Simulation summary

1. monoclinic HfPd2Se6 (C2/m): rVV10 formation energy -0.5 eV per atom
2. Ba3SrTa2O9 (P-3m1): PBEsol formation energy -3.1 eV per atom
3. Ba3SrZn3F14 (P31m): TM (remark: doubtful: it includes the strain energy of another functional's geometry) formation energy -3.3 eV per atom
4. tetragonal CoInPt6 (P4/mmm): OFR2 (remark: not the ground state) formation energy -0.2 eV per atom
5. orthorhombic Ag2O (argentous oxide) (Pnma): MACE-MPA-0 (machine-learned potential) formation energy -0.1 eV per atom [experiment: Ag2O (Pn-3m): formation enthalpy -30.56 kJ/mol (298 K)]
6. tetragonal LuTaO4 (lutetium tantalate) (I41/amd): MACE-MPA-0+D3(BJ) (machine-learned potential) formation energy -3.4 eV per atom
7. rhombohedral HgSe3TeZn3 (R3m): mBEEF formation energy -0.5 eV per atom
8. Bi6O8S (R-3): LDA (remark: doubtful: it includes the strain energy of another functional's geometry) formation energy -1.4 eV per atom
9. Fe2Rh5Pd (I4/mmm): r2SCAN formation energy -0.1 eV per atom
10. cubic AgAlCuTa (F-43m): LDA formation energy 0.2 eV per atom
11. orthorhombic Al3Co2Cu3 (Pmmm): SOGGA (remark: doubtful: it includes the strain energy of another functional's geometry) formation energy -0.2 eV per atom
12. TiWV2C4 (C2/m): PET-OMat-S (machine-learned potential) formation energy -0.5 eV per atom
13. tetragonal CaFeGe2Ir (I-4m2): LDA formation energy -0.6 eV per atom
14. Ba4Pt2AuZn (P-6m2): SevenNet-0 (machine-learned potential) formation energy -0.7 eV per atom
15. monoclinic BaGa2MgSb4Sr (Cm): SevenNet-l3i5 (machine-learned potential) (remark: doubtful: it relaxed to a cell whose proportions differ from the given one's by over 8%) formation energy -0.6 eV per atom
16. tetragonal Co2CuPt (P4mm): WC (remark: doubtful: it includes the strain energy of another functional's geometry) formation energy 0.0 eV per atom
17. monoclinic In2SSe (Cm): rev-vdW-DF2 formation energy -0.5 eV per atom
18. hexagonal Mo2NbS8Sn (P-6m2): r2SCAN+D3(BJ) formation energy -0.8 eV per atom
19. monoclinic Hf2In2O7 (C2/m): r2SCAN formation energy -2.8 eV per atom
20. monoclinic LaWN3 (lanthanum tungsten nitride) (C2/m): HSE06 formation energy -1.0 eV per atom
21. orthorhombic C2FeY (Amm2): HSE06 (remark: doubtful) formation energy -0.2 eV per atom
22. tetragonal Co2PdPtSi2 (P-4m2): PET-OMat-S (machine-learned potential) formation energy -0.5 eV per atom
23. V2Rh3 (I4/mmm): MACE-MPA-0 (machine-learned potential) formation energy -0.4 eV per atom
24. monoclinic Hf2SSe5W (Cm): MS-PBEl (remark: doubtful: it includes the strain energy of another functional's geometry) formation energy -0.9 eV per atom
25. hexagonal Ir6NbTa (P-6m2): LAK formation energy -0.7 eV per atom
26. monoclinic BiInS3Sb2Te3 (Cm), Cm ordering, 67% unlike pairs: LDA (remark: doubtful: it includes the strain energy of another functional's geometry) formation energy -0.3 eV per atom
27. orthorhombic NbNi8V (Pmmm): r2SCAN formation energy -0.1 eV per atom
28. tetragonal As3Ca2Pd4Sb (P-4m2): WC (remark: doubtful: it includes the strain energy of another functional's geometry) formation energy -0.7 eV per atom
29. Cd5Hg3S8 (P3m1): PBEsol formation energy -0.5 eV per atom
30. L10 MnPd (P4/mmm): rSCAN (remark: doubtful: it includes the strain energy of another functional's geometry) formation energy -0.5 eV per atom
31. monoclinic FeMg2N4Ta (P2/m): r2SCAN (remark: not the ground state; doubtful: it includes the strain energy of another functional's geometry) formation energy -0.9 eV per atom
32. rhombohedral Cd4STe3 (R3m): LDA formation energy -0.3 eV per atom